Computed values

Crystal  Space group  System  Functional  Remark  Result
MgAl2O4 spinel  -  point defect W_Mg  DD-RSH-CAM  spin-orbit coupling matters here, and is left out; less sure for a partly filled d or f shell; the host's gap may be too wide  ε(+4/+3) − Ev 3.01 eV; Ec − ε(+4/+3) 6.22 eV; ε(+3/+2) − Ev 3.45 eV; Ec − ε(+3/+2) 5.79 eV; ε(+2/+1) − Ev 5.76 eV; Ec − ε(+2/+1) 3.48 eV
2H-AlN  -  Li_Al–Zn_Al pair, most stable geometry for each charge state  HSE06  the spin is unsure; its two charges lie on unlike sites or axes; not checked against measurements  ε(0/-1) − Ev 0.91 eV; rate of change with pressure of ET − EV for the (0/-1) level 0 meV/GPa; pressure coefficient of the depth of the (0/-1) charge transition level below the conduction band edge 44 meV/GPa
Fe_Zr defect in a free-standing 1T-ZrS2 monolayer  -  -  rev-vdW-DF2  such values missed their lab check  ε(+1/-1) − Ev 0.48 eV; Ec − ε(+1/-1) 0.65 eV; ε(+1/-1) vs. vacuum -6.11 eV
antiferrodistortive SrTiO3  -  point defect Tc_Ti, M_tot = 3 μ_B at q = 0, M_tot = 2 μ_B at q = -1  r2SCAN  one charge would lose its carrier to a band; depends on the cell's size; may include a distortion of the host itself; this method missed its lab check  ε(0/-1) − Ev 2.39 eV; Ec − ε(0/-1) -0.08 eV
4H-SiC  -  Cl_C–Vac_Si pair, most stable geometry for each charge state  DD-r2SCAN  the spin is unsure; its two charges lie on unlike sites or axes; not checked against measurements  ε(+1/0) − Ev 1.69 eV; rate of change with pressure of ET − EV for the (+1/0) level 1 meV/GPa; pressure coefficient of the depth of the (+1/0) charge transition level below the conduction band edge 2 meV/GPa
an adatom of Ag on free-standing monolayer InSe  -  -  HSE06  such values missed their lab check  ε(+1/0) − Ev 1.75 eV; Ec − ε(+1/0) 0.51 eV; ε(+1/0) vs. vacuum -4.68 eV; ε(0/-1) − Ev 2.39 eV; Ec − ε(0/-1) -0.12 eV; ε(0/-1) vs. vacuum -4.04 eV
baddeleyite-type HfO2  -  point defect W_i, M_tot = 1 μ_B at q = +3, M_tot = 0 μ_B at q = +2  DD-r2SCAN  -  ε(+3/+2) − Ev 3.69 eV; Ec − ε(+3/+2) 2.89 eV
ordered Mg0.25Zn0.75Se  P-43m, cubic  point defect Pt_Mg, chemically ordered alloy  DD-RSH-CAM  spin-orbit coupling matters here, and is left out; less sure for a partly filled d or f shell; a charge may not be stable  ε(+2/+1) − Ev 0.00 eV; Ec − ε(+2/+1) 3.37 eV; ε(-1/-2) − Ev 3.08 eV; Ec − ε(-1/-2) 0.29 eV